Calculated properties

the vapor-phase ligand metathesis of TiI4 with Al(CH3)2Cl giving TiClI3 and Al(CH3)2I was studied in collision-limit rate theory on ωB97M-V//ωB97X-D3(BJ) (remark: not checked against measurements; no saddle was found, and the real rate may be far lower), where its log10 of an upper limit on the rate constant (cm³ molecule⁻¹ s⁻¹) at 100 °C in the high-pressure limit equals -9.7, its log10 of an upper limit on the rate constant (cm³ molecule⁻¹ s⁻¹) at 200 °C in the high-pressure limit equals -9.6, its log10 of an upper limit on the rate constant (cm³ molecule⁻¹ s⁻¹) at 300 °C in the high-pressure limit equals -9.6 and its log10 of an upper limit on the rate constant (cm³ molecule⁻¹ s⁻¹) at 400 °C in the high-pressure limit equals -9.5.
Within transition-state theory on PBE0-D3(BJ), the gas-phase reaction GeMe4 + NH3 → GeMe3(NH2) + CH4 (remark: not checked against measurements; the barrier from the reactants' complex may be much higher) is found to have a base-10 logarithm of the per-molecule reaction rate in s⁻¹ at 200 °C and p(co-reactant) = 100 Pa of -21.1, a base-10 logarithm of the per-molecule reaction rate in s⁻¹ at 300 °C and p(co-reactant) = 100 Pa of -16.8 and a base-10 logarithm of the per-molecule reaction rate in s⁻¹ at 400 °C and p(co-reactant) = 100 Pa of -13.8.